{"formula": "MnBi", "sg": "P63/mmc", "xc": "PBEsol", "unit cell dimension a [Å]": 4.225, "lattice parameter c [Å]": 5.627, "crystal density [g/cm3]": 10.07, "mean NN distance [Å]": 2.815, "experimental value": "a = 4.3, c = 6.112 Å (NiAs type), density 9040 kg/m³ (NiAs type)"}